Computed values

[TASK on r2SCAN geometries] P63mc 4H-SiC with 1.56% substitution of C by Be (7.6×10²⁰ cm⁻³), periodic array of neutral dopants, site beside 4 Si (quasi-cubic), at the undoped r2SCAN lattice, site symmetry 3m, no spin-orbit coupling (remark: not checked against measurements; another form is close in energy, and other methods may prefer it; the valence band edge is ill-defined): calculated mean energy of the majority-spin Be p level in the gap above the valence band edge = 0.60 eV, calculated lowest energy of the majority-spin Be p-like state in the forbidden gap, measured from the valence-band maximum = 0.48 eV, calculated E_top(Be p, majority spin, in gap) − E_VBM = 0.71 eV, occupancy of the majority-spin Be p level in the band gap = 100 %, localisation on Be of the majority-spin Be p defect level in the gap = 27 %